DFT results

Calculations on LiCu(SO4)F in C2/c with HSE yield a sizes of the largest moments within atomic spheres (Cu) of 0.80 μB.

Calculations on Sr9Cr5O18 in Cmc21 with HSE yield a sizes of the largest moments within atomic spheres (Cr) of 2.38 μB.

Calculations on Fe3Cr2V(PO4)6 in P1 with HSE yield a sizes of the largest moments within atomic spheres (Fe) of 4.01 μB, a sizes of the largest moments within atomic spheres (Cr) of 2.54 μB and a sizes of the largest moments within atomic spheres (V) of 1.49 μB.

Calculations on Ba4AgI5 in Immm with HSE yield a sizes of the largest moments within atomic spheres (Ag) of 0.15 μB and a sizes of the largest moments within atomic spheres (Ba) of 0.12 μB.

Calculations on CeBi2O4Cl in P4/mmm with HSE yield a sizes of the largest moments within atomic spheres (Ce) of 0.93 μB.

With HSE, we obtain for CsFeH3CP2O10 in P21/c a sizes of the largest moments within atomic spheres (Fe) of 4.05 μB.

With HSE, we obtain for RaCaFe4O8 in P-31m a sizes of the largest moments within atomic spheres (Fe) of 3.71 μB.

Calculations on HgRh(SO4)2 in P-1 with HSE yield a sizes of the largest moments within atomic spheres (Hg) of 0.37 μB.

With HSE, we obtain for TlHgMn2Cl8 in P-1 a sizes of the largest moments within atomic spheres (Mn) of 4.10 μB.

Calculations on MnB4 in Pnnm with HSE yield a sizes of the largest moments within atomic spheres (Mn) of 0.90 μB.

With HSE, we obtain for Pt2NiGe in I4/mcm a sizes of the largest moments within atomic spheres (Ni) of 0.90 μB.

Calculations on RbAgMn2Br8 in P-3 with HSE yield a sizes of the largest moments within atomic spheres (Mn) of 4.29 μB, a sizes of the largest moments within atomic spheres (Ag) of 0.38 μB and a sizes of the largest moments within atomic spheres (Br) of 0.13 μB.

With HSE, we obtain for C14H28Cu2O20 in P-1 a sizes of the largest moments within atomic spheres (Cu) of 0.79 μB.

Calculations on SrZnV(PO4)2 in P-1 with HSE yield a sizes of the largest moments within atomic spheres (V) of 2.23 μB.

With HSE, we obtain for YbNiO3 in P21/c a sizes of the largest moments within atomic spheres (Ni) of 1.55 μB and a sizes of the largest moments within atomic spheres (Yb) of 0.98 μB.

With HSE, we obtain for LiUBr5 in C2/c a sizes of the largest moments within atomic spheres (U) of 1.94 μB.